[HSE06] Sn replacing Ga near the interface of an amorphous SiO2 layer on amorphous InGaZnO4, 0.2 angstroms inside the InGaZnO4 (amorphous) from interface 1 (remark: one site in one model; shallow levels aren't counted): charge state stable throughout the band gap of amorphous InGaZnO4 = 1 e
[HSE06] O vacancy with added H and F near the interface of amorphous Al2O3 on amorphous InGaZnO4, 0.4 angstroms inside the Al2O3 (amorphous) from interface 2 (remark: one site in one model; shallow levels aren't counted): charge state stable throughout the band gap of amorphous InGaZnO4 = 2 e
[HISS] an O vacancy with added 2 F near the interface of amorphous HfO2 on amorphous InGaZnO4, 0.8 Å into the amorphous InGaZnO4 from interface 1 (remark: one site in one model; shallow levels aren't counted; includes a wider rearrangement of the stack): charge state stable throughout the band gap of amorphous InGaZnO4 = 0.00 e